First-principles data

r²SCAN molecular dynamics gives the recoil ejection of Ti from the surface of bare TiN(111), ending in Ti (single recoil event of 7.34 eV, outermost Ti knocked outward at 0° to the surface normal, 3 Ti-N bonds to the substrate, 0.93 nm² supercell at 0 K) a magnetic moment within the Ti's atomic spheres (at 93.53 fs) of 2.35 μB, a magnetic moment within the Ti's atomic spheres (at 113.18 fs) of 2.39 μB and a magnetic moment within the Ti's atomic spheres (at 138.44 fs) of 2.41 μB.
binary-encounter-Bethe (BEB) theory on G0W0 levels//ωB97X-D3(BJ) gives gaseous Ta(GeH3)Cl4 (name: tetrachloro(germyl)tantalum) (remark: not checked against measurements) a peak total electron-impact ionization cross section of 23.0 Å² and an electron energy at the peak of the ionization cross section of 66 eV.
G0W0@ωB97X-D3(BJ)//ωB97X-D3(BJ) gives gaseous ZnCl2(CO) (name: carbonyldichlorozinc) a binding energy of occupied level 1 (counted from the highest, with levels of like energy grouped) of 11.5 eV.
HSE06 gives barium incorporated on the yttrium sublattice (Ba_Y) in monoclinic Al3N4Y (Cm, no. 8) (atomically ordered alloy) (remark: not checked against measurements) an emission width at 300 K (electron capture at charge 0) of 0.55 eV.
rev-vdW-DF2 predicts that the reaction Ir(MeCp)(chd)* → Ir(cyclo[C(CH2)CHCHCHCH])(chd)* + H* on Ir(211) (chd: 1,3-cyclohexadiene) (remark: this method missed its lab check; an adsorbate's ring lies on the surface, and has nearly left its metal) has an activation barrier from the adsorbed reactant of 1.42 eV.
rev-vdW-DF2 predicts that Mg substituting for one Ru atom at a depth of 4.4 Å in Ru(10-11) has a height of Mg above the clean surface's top atoms of -4.34 Å, a displacement of Mg from the lattice site of 0.03 Å, a distance from Mg to the nearest Ru of 2.69 Å, a Bader charge of Mg of 1.50 e and a largest displacement of a host atom of 0.09 Å.
r²SCAN+rVV10 predicts that the reaction Ti(NMe2)4 → Ti(NMe2)3* + NMe2* (dissociative adsorption) on clean Ni(111) (0.83 nm² supercell) (remark: this method missed its lab check on barriers; crowded by its periodic images) has an activation barrier (from the adsorbed state) of 0.60 eV, a transition-state energy (relative to the separated reactants) of -1.87 eV, a reverse barrier of 0.56 eV and an overall barrier (largest rise from any state to a later one) of 0.60 eV.
PBE0-D3(BJ) on r²SCAN+rVV10 geometries predicts that the reaction Si-N + HBr → Si-Br + H-N of one molecule with one Si-N bond in amorphous Si52N56H16 (a model of Si-rich SiN:H at 13 at.% H concentration) (at one 1.73 Å bond picked as typical, with the attacked Si bonded to 1 H and 3 N, and the leaving N to 1 H and 2 Si at angles of 107° and 149° to the bond) (remark: the glass is a bond-switching model) has a calculated gap of the cell at Γ (before the molecule comes) of 3.99 eV.
ωB97M-V//r²SCAN+rVV10 predicts that the reaction S-H* + InMe3 → S-InMe2* + CH4 (first ligand exchange) on Ge(100)-(2×1), SH + H on every dimer, non-alternating (all SH on the same side of the dimer row) (1.28 nm² supercell) (remark: r2SCAN+rVV10 missed its lab check on barriers) has an activation barrier (from the adsorbed state) of 0.85 eV, a transition-state energy (relative to the separated reactants) of 0.08 eV, a reverse barrier (from the adsorbed products) of 2.33 eV and an overall barrier (largest rise from any state to a later one, desorption included) of 0.85 eV.
PBEsol gives the band of the O-C stretch of CH3 bonded to O (2 modes per cell) at the reacting site after the step O-H* + Si(nPr)(OMe)3 → O-Si(nPr)(OMe)2* + MeOH on α-cristobalite SiO2(101) with a single-silanol density of 4.9 nm⁻² (1.6 nm² surface cell) (remark: not checked against measurements; the product may have lower forms) an infrared intensity (per cell, field normal to the surface) of 190 km/mol.
binary-encounter-Bethe (BEB) theory on G0W0 levels//ωB97X-D3(BJ) predicts that gaseous AuI (name: gold monoiodide) (remark: not checked against measurements) has a peak total electron-impact ionization cross section of 12.3 Å² and an electron energy at the peak of the ionization cross section of 62 eV.
DD-PBE0 on HSE06 geometries predicts that the carbon-calcium pair (C_Al–Ca_Al) in alpha-Al2O3 (R-3c, no. 167) (charge -3, spin 1/2, about C1 symmetry, nucleus: Ca with 6 O at 2.06 to 2.40 Å and 1 C at 2.75 Å, part of the defect, 2.75 Å from the atom with the most spin) (remark: the isotropic part lacks core polarization) has an isotropic ⁴³Ca hyperfine coupling a of 0.64 MHz and an axial ⁴³Ca hyperfine coupling b (A∥ = a + 2b) of -0.13 MHz.
HSE06 predicts that S on O's site in beta-Ga2O3 (C2/m) (on the O site with 3 Ga neighbours at a mean 1.91 Å, net spin 0 μB at charge +2 and 1 μB at charge +1) (remark: a lower electronic state was found; one charge is never the lowest (negative U); one vibration describes it poorly; the host also self-traps holes; from an extrapolated curve; such barriers missed their lab check, and real ones can be far lower) has a Marcus capture barrier (hole capture at charge +1) of 0.03 eV.
r2SCAN predicts that the aluminum-tungsten pair (Al_Hf–W_Hf) in monoclinic HfO2 (lowest-energy configuration for each charge state) (remark: the supercell may bias an open shell's anisotropy; not checked against measurements) has a slope of the formation energy with tensile biaxial strain in the (001) plane (charge 0) of 283 meV/% and a slope of the formation energy with tensile strain under uniaxial stress along [100] (charge 0) of 46 meV/%.
harmonic transition-state theory on rev-vdW-DF2 gives the reaction Rh(EtCp)(chd)* → Rh(cyclo[C(CHCH3)CHCHCHCH])(chd)* + H* on Rh(100) (chd: 1,3-cyclohexadiene) (remark: this method missed its lab check on barriers) a log10 of the forward rate constant in s⁻¹ (200 °C) of 10.9, a log10 of the forward rate constant in s⁻¹ (300 °C) of 11.3, a log10 of the forward rate constant in s⁻¹ (400 °C) of 11.5 and a log10 of the reaction probability per collision from the gas (300 °C) of 0.0.
r²SCAN+rVV10 gives HNMe2 adsorbed on bare tetragonal SrTiO3(001), TiO2-ended (adsorbed as the whole molecule, 0.83 per square nanometre) (remark: the real surface's reconstruction is left out) a deformation energy of the surface of 0.15 eV, a deformation energy of the adsorbate of 0.03 eV, an interaction energy of the deformed adsorbate and surface of -1.73 eV and a nonlocal dispersion term of the adsorption energy of -0.27 eV.
harmonic transition-state theory on rev-vdW-DF2 predicts that SiH3Cl(ads) → SiH3(ads) + Cl(ads) on tetragonal WSi2(112) (Si termination, Si precoverage 14.5 nm⁻²) (supercell area of 1.24 nm²) (remark: this method missed its lab check on clean surfaces' barriers; the surface itself rearranges; the layer rearranges into a lower form than its reference; an adsorbed state may be short-lived; the search may have missed a lower arrangement of the layer) has a log10 of the forward rate constant in s⁻¹ (200 °C) of 5.9, a log10 of the forward rate constant in s⁻¹ (300 °C) of 6.9 and a log10 of the forward rate constant in s⁻¹ (400 °C) of 7.6.
LAK on r²SCAN geometries gives a Ga atom (bonded to 4 O; to 5 O without the defect; 3.49 Å from the defect) at an O vacancy (charge +2; the missing O was bonded to 2 Ga and 1 Zn; nearest metals Zn at 1.8 Å, Ga at 2.1 Å, Ga at 2.6 Å, Zn at 3.0 Å and Ga at 3.3 Å) in amorphous ternary oxide containing gallium and zinc in a mole ratio of 2 to 1 (remark: such values missed their lab check; a learned potential made the glass; the sign means little, as η is near 1) a quadrupole coupling C_Q of ⁷¹Ga of -16.2 MHz.
r2SCAN predicts that the beryllium-beryllium pair (Be_Ga–Be_Ga) in GaN (charge -1, Cs symmetry, local vibrational mode: the 8th highest of 9, in a phonon gap) (remark: its lab check passed, but had no case like this) has a harmonic wavenumber of 451 cm-1 and a harmonic wavenumber (¹⁵N in place of ¹⁴N at an N 1.72 Å from the defect's Be) of 446 cm-1.
HSE06 gives nickel incorporated on the lanthanum sublattice (Ni_La) in hexagonal La2O3 (P-3m1, no. 164) (net spin moment: 3 μB for charge 0, 2 μB for charge -1) (remark: such energies were too low in their lab check) a vertical emission energy if radiative (electron capture at charge 0) of 2.23 eV and a vertical photoionization energy (electron release from charge -1) of 4.88 eV.
r2SCAN gives vacancy-assisted gallium migration in cubic CoSi2 (Fm-3m, no. 225) (on the Si sublattice, in a pair with one Si vacancy) (remark: a structure wasn't relaxed in its final electronic state) a Bader charge of Ga (at the transition state) of 0.40 e, a magnetic moment of Ga (at the transition state) of 0 μB, a relaxation volume (at the transition state) of 1.6 Å³, a shortest Ga-Co distance (at the transition state) of 2.40 Å and a shortest Ga-Si distance (at the transition state) of 2.57 Å.
r²SCAN+rVV10 gives the band of the Mo-O stretch of O bonded to Mo and Si (mixed with the Si-O stretch of O bonded to Mo and Si; one mode per cell) at the reacting site after the step O-H* + MoO2Cl2 → O-MoO2Cl* + HCl on dimerized Si(100)-(2×1) slab with one Si–OH and one Si–H bond per dimer (all Si–OH on the same side of the row) (1.2 nm² surface cell) (remark: the product may have lower forms) a mean length of the stretching bonds of 1.862 Å, a Cartesian force constant between the bond's two atoms (along the bond) of 21.8 eV/Å² and a share of the named motion in the band of 48 %.
BEEF-vdW on rev-vdW-DF2 geometries gives an ordered monolayer of the phosphonic acid C6H6F9O3P (R-PO(OH)2 → RPO3H* + ½ H2, R = 1H,1H,2H,2H-perfluorohexyl) on clean Pt(111) (Γ = 3.75 molecules nm⁻², 1/cell) (remark: this kind of calculation missed its lab check; such changes were mostly too negative) a change in work function on coating of 0.21 eV.
HSE06 on r²SCAN geometries predicts that an In atom (with a share of the trapped electrons; neighbours O at 2.19, 2.22, 2.23 and 2.27 Å; H at 2.06 Å; nearest metal In at 2.79 Å; 1.83 Å from the defect) at an O vacancy holding one H (charge -1; as H on metal; the missing O was bonded to 3 In and 1 Zn; nearest metals In at 1.8 Å, In at 2.1 Å, Zn at 2.2 Å, In at 2.3 Å and Ga at 3.2 Å) in amorphous indium gallium zinc oxide with an atomic ratio of In:Ga:Zn = 2:1:1 (remark: such values missed their lab check, which had only other elements; a learned potential made the glass; it may ionize in a larger cell; metals trap two of the electrons, and in HSE06 such forms are almost never as stable as charge +1) has a quadrupole coupling C_Q of ¹¹⁵In of -280 MHz and a field-gradient asymmetry η of 0.42.
PBEsol gives the nickel interstitial (Ni_i) in cuprite (Cu2O) (in the energetically most favorable arrangement on its migration route) (remark: a rival form or path lies close; not checked against measurements) a relaxation volume (charge +1, Fermi level at the valence band top) of 7.8 Å³ and a relaxation volume (charge +1, Fermi level at the conduction band bottom) of 10.8 Å³.
ωB97M-V/SMD//B3LYP-D4 gives the 2nd TS for Ge-O cleavage with OH⁻(aq) as the etching species and the Ge(OH)3-OGe(OH)3 cluster standing in for GeO2 (4 further explicit waters, etchant at 1 mol/L, associative path; at this point: Ge-O breaks) a Ge-O Wiberg bond order (bond to the leaving group) of 0.17, an intrinsic atomic orbital charge on the central Ge of 1.73 e and an intrinsic atomic orbital charge on the leaving O of -1.00 e.
LAK ΔSCF on r²SCAN geometries predicts that an In atom (neighbours O at 2.05, 2.08, 2.12, 2.17 and 2.18 Å; nearest metal In at 3.25 Å; 2.64 Å from the defect) at an O vacancy (charge +2; the missing O was bonded to 4 In; nearest metals In at 2.5 Å, In at 2.6 Å, In at 2.7 Å, In at 2.8 Å and Ga at 2.9 Å) in amorphous ternary oxide containing indium and gallium in a mole ratio of 3 to 1 (remark: not checked against measurements; a learned potential made the glass; without the cell's charged background, about 0.2 eV higher per unit of positive charge) has a core-level In 3d binding-energy shift (relative to its element's mean in the defect-free film) of 0.16 eV.
ωB97M-V/SMD//B3LYP-D4 predicts that HF2⁻-induced splitting of Ge(OH)-OGeOH (GeO model cluster) at its Ge–O bond under aqueous conditions (3 added explicit waters, c(etchant) = 1 mol/L, associative path instead of the lowest path located) (remark: this method missed its lab check; rough, as a constrained structure stands in for a saddle) has a Gibbs energy barrier at 25 °C (largest rise from the reactants or any minimum reached first) of 67.5 kJ/mol.
HSE06 gives F on O's site next to Ga on In's site in bixbyite In2O3 (Ia-3) (in its lowest form at each charge) (remark: not checked against measurements) a lowest principal value of the elastic dipole (positive if it expands the crystal) (charge +1, Fermi level at the valence band top) of -7.4 eV, a middle principal value of the elastic dipole (positive if it expands the crystal) (charge +1, Fermi level at the valence band top) of -6.3 eV and a highest principal value of the elastic dipole (positive if it expands the crystal) (charge +1, Fermi level at the valence band top) of -5.7 eV.
PBEsol ΔSCF on HSE06 geometries gives a Ga atom (bonded to 5 O at 1.85 to 2.14 Å; 3.0 Å from the defect's centre; 6.2 Å into the amorphous In3GaZn2O8 from the interface) at an O vacancy (charge +2; 6.8 Å into the amorphous In3GaZn2O8 from the interface) in a stack of amorphous Al2O3 on amorphous In3GaZn2O8 (remark: atoms' shifts narrowly missed their lab check; one small model of the interface; includes a wider rearrangement of the stack; an unsure alignment) a core-level Ga 2p binding-energy shift (relative to the same atom without the defect) of 0.00 eV, an initial-state part of the Ga 2p shift (relative to the same atom without the defect) of 0.00 eV and a final-state (screening) part of the Ga 2p shift (relative to the same atom without the defect) of 0.00 eV.
BEEF-vdW on rescaled rev-vdW-DF2 geometries predicts that interstitial hydrogen just below the aluminum-terminated (110) surface of Al3Ta (most stable subsurface site at depths of 2.15 to 5 Å, 1.4 H per nm²) (remark: the same calculation in rev-vdW-DF2 missed its lab check on pure metals) has an absorption energy (H taken from gaseous ½ H2, negative if exothermic) of 0.67 eV and an energy relative to H on the surface of 0.55 eV.
r2SCAN predicts that vacancy-assisted aluminum migration in orthorhombic IrSi (Pnma, no. 62) (Si-substitutional, in a pair with V_Si, axes chosen so that c > a > b) has a Bader charge of Al (at the transition state) of 2.20 e, a magnetic moment of Al (at the transition state) of 0 μB, a relaxation volume (at the transition state) of 0.3 Å³, a shortest Al-Ir distance (at the transition state) of 2.43 Å and a shortest Al-Si distance (at the transition state) of 2.43 Å.